Computed values

r²SCAN+rVV10 shifted to the HSE06 gap gives CaYAuTe3 (Pnma) a RI at 589 nm (along a) of 3.85, a refractive index along the b axis at 589 nm of 3.57 and a nc(589 nm) of 3.67.

r²SCAN shifted to the HSE06 gap predicts that Tl5YF8 (I-4) has an ordinary refractive index at 589 nm of 2.05 and a nc(589 nm) of 2.06.

r²SCAN+rVV10 shifted to the HSE06 gap predicts that Na2SnTeS4 (I-4) has an ordinary refractive index at 589 nm of 3.08 and a nc(589 nm) of 2.39.

r²SCAN+rVV10 shifted to the HSE06 gap gives Rb5GeP3 (Pnma) a RI at 589 nm (along a) of 3.12, a refractive index along the b axis at 589 nm of 2.26 and a nc(589 nm) of 3.17.

r²SCAN+rVV10 shifted to the HSE06 gap gives Ca4S3Cl2 (C2/m) a n (λ = 589 nm, E at 55° to c) of 1.95, a refractive index at 589 nm for light polarized at 24° to a of 2.00 and a refractive index along the b axis at 589 nm of 2.01.

r²SCAN shifted to the HSE06 gap predicts that Sr9Cu2Zn4O14 (C2/m) has a n (λ = 589 nm, E at 43° to c) of 1.92, a refractive index at 589 nm for light polarized at 34° to a of 1.93 and a refractive index along the b axis at 589 nm of 1.97.

r²SCAN+U shifted to the HSE06 gap gives Na3Sc3CrO8 (R-3m) an ordinary refractive index at 589 nm of 2.01 and a nc(589 nm) of 1.84.

r²SCAN+U shifted to the HSE06 gap gives LaYTi2O6 (Pmc2_1) a RI at 589 nm (along a) of 2.34, a refractive index along the b axis at 589 nm of 2.57 and a nc(589 nm) of 2.62.

r²SCAN+rVV10 shifted to the HSE06 gap predicts that C4H2ClF6N3O (P-1) has a refractive index at 589 nm for light polarized at 46° to a of 1.44, a refractive index at 589 nm in a direction 8° from the b axis of 1.64 and a n (λ = 589 nm, E at 39° to c) of 1.88.

r²SCAN shifted to the HSE06 gap predicts that magnesium sulphite (Pnma) has a RI at 589 nm (along a) of 1.71, a refractive index along the b axis at 589 nm of 1.70 and a nc(589 nm) of 1.63.

r²SCAN+U shifted to the HSE06 gap gives CoV3O8 (P1) a refractive index at 589 nm for light polarized at 21° to a of 2.60, a n (λ = 589 nm, E at 19° to c) of 2.75 and a refractive index at 589 nm in a direction 24° from the b axis of 3.10.

r²SCAN+U shifted to the HSE06 gap predicts that Rb3Fe(PO4)2 (C2/m) has a n (λ = 589 nm, E at 3° to c) of 1.74, a refractive index at 589 nm nearly parallel to a* of 1.77 and a n(589 nm, E nearly ⊥ ac) of 1.77.